rutile-phase TiO$_{2}$ with 1 substitutional Zr on the Ti sublattice per 8-formula-unit supercell, P-1 phase in a (101) film epitaxially constrained to the RuO$_{2}$ lattice, referred to ideal rutile axes | PBEsol on r²SCAN+rVV10 geometries (remark: this method missed its lab check; for one orientation of the dopants) | a-axis high-frequency permittivity ε$_{∞}$: 7.18 | high-frequency dielectric constant along b: 6.92 | ε$_{∞}$ along c: 8.16
a (110) superlattice of rutile TiO2 and GeO2, 2 and 1 cation planes in turn, stress-free, space group Cmmm, the ideal rutile cell's axes a ≤ b | DFT-LDA (remark: the same calculation in PBEsol on the r2SCAN+rVV10 structure missed its lab check) | a-axis high-frequency permittivity ε$_{∞}$: 6.20 | high-frequency dielectric constant along b: 6.20 | ε$_{∞}$ along c: 7.47